{"compound": "monoclinic ordered Hf0.25Zr0.75Si2", "space_group": "Pm, monoclinic", "method": "HSE12", "theoretical band gap [eV]": 0.00}
{"compound": "rhombohedral CSe2", "space_group": "R-3c, rhombohedral", "system": "at 1 GPa", "method": "rVV10", "CBM effective mass [mₑ]": 1.27}